Simulation summary

According to r²SCAN+rVV10, the C(110) [Fd-3m]/ScNiBi(110) [F-43m] interface has a shortest interfacial contact distance of 2.09 angstrom.
According to r²SCAN+rVV10, the NdMg2(110) [Fd-3m]/K2PtS2(011) [Immm] interface has a shortest interfacial contact distance of 2.70 angstrom and an interface dipole of 1.58 eV.